According to r2SCAN+rVV10, the (110) surface of Ag2Ga2Te3Se (C2) (ending in Te over Ga, Te and Ga, from the bulk band edges) has an electron affinity of 4.43 eV. At the r2SCAN level, CeNiC2 (111) (No. 38) (outermost layer Ni, subsurface Ce and, on the other side, outermost layer C, subsurface C and Ce) shows a mean surface energy of 1.25 J/m² and a mean tensile surface stress averaged over directions of 0.1 N/m. At the r2SCAN level, a neutral Ca monovacancy in SrCaGe (No. 62) (calcium-rich environment) shows a formation energy of 2.59 eV. At the r2SCAN level, Ba3AlO4F (011) (No. 62) (outermost layer F, subsurface Ba) shows a surface energy of 0.62 J/m². At the r2SCAN with HSE06 band edges level, O on N's site in Ga3AlN4 (Cm) (site 2a at 0.44 0 0.77, in the growth that favours it most) (remark: further charges may be stable) shows a formation energy with Fermi level in mid gap of 0.41 eV. According to HSE06, the (010) surface of CaYCuSe2S (Cmcm) (ending in Ca over 2 Se, from the bulk band edges) has an ionization potential of 3.99 eV. According to r2SCAN+rVV10 with HSE06 band edges, a Zn monovacancy in ordered ZnTe0.8S0.2 (No. 44) (at (0, 0, 0), Wyckoff 2a) (remark: further charges may be stable) has a transition level above valence band (-1/-2) of 0.67 eV and a transition level below conduction band (-1/-2) of 1.29 eV. According to HSE06, the complex formed by a Ca atom occupying an Al lattice site and a C atom occupying an Al lattice site in α-Al2O3 (remark: C_Al–Ca_Al(-4) has rearranged away from the named sites; the host may rearrange around C_Al–Ca_Al(-4); C_Al–Ca_Al(-4) may not be converged; C_Al–Ca_Al(-6) can rearrange into a lower defect; C_Al–Ca_Al(-6) has rearranged away from the named sites; the host may rearrange around C_Al–Ca_Al(-6); C_Al–Ca_Al(-6) may not be converged) has a transition level above valence band (-4/-6) of 7.29 eV and a transition level below conduction band (-4/-6) of 0.81 eV. According to HSE06, the complex formed by an interstitial Li atom and B on a lattice site in Si has a net spin moment (charge 0) of 0 μB. At the r2SCAN+rVV10 level, ZnMn2O8 (No. 147) shows an exfoliation energy of 18.0 meV/Å², an exfoliation energy of 35 meV/atom, a layer ionisation energy of 8.88 eV and a layer electron affinity of 6.97 eV. At the HSE06 level, a N atom occupying a S lattice site in Bi2AsS2 (No. 12) (4i position, fractional coordinates 0.47, 0, 0.76) shows a transition level above valence band (0/-1) of 0.00 eV and a transition level below conduction band (0/-1) of 0.68 eV. At the HSE06 level, Pb2ZrTiO6 (110) (No. 107) (outermost layer Pb2O2, subsurface ZrTiO4, from the bulk band edges) shows an ionization potential of 5.41 eV.